Task: estimate the GW (G0W0 from r2SCAN) result for GaCr(BO3)2 (space group R-3).
Answer: magnitude of the conduction-band-edge exchange splitting 0.33 eV